At the HSE06 hybrid DFT level, an arsenic-on-gallium substitution (AsGa) in β-gallium oxide (space group C2/m, no. 12) (charge +1, spin 1/2, on the Ga site with 4 O at a mean 1.84 Å, about Cs symmetry, nucleus: Ga with 6 O at 1.93 to 2.07 Å, 3.35 Å from the atom with the most spin, mean of 2 alike) (remark: this charge is never the stable one) shows a quadrupole coupling eQVzz/h of ⁶⁹Ga of 11.2 MHz, a field-gradient asymmetry η of 0.56, a net spin on the atom (in its Voronoi cell) of 0.004 electrons, a net s spin on the atom (in its PAW sphere) of 0.002 electrons, a net p spin on the atom (in its PAW sphere) of 0.002 electrons and a net d spin on the atom (in its PAW sphere) of 0.001 electrons.